First-principles data

WS2, two-dimensional structure by PBE -> ionization potential (IP) 5.63 eV
ordered NiP0.5As0.5 (space group P-6m2), biaxial ε∥ = +2%, (0001) plane by LDA (remark: without LO-TO splitting) -> highest optical phonon frequency at Γ 345 1/cm
ZnSiPSb (space group Pmm2) by PET-OMat-S (machine-learned potential) -> K0 62 GPa
Nb2TiVO8 (space group Cm), uniaxially strained by +1.5% along [001] by PBE -> magnetic moment per atom 0.19 Bohr magnetons per atom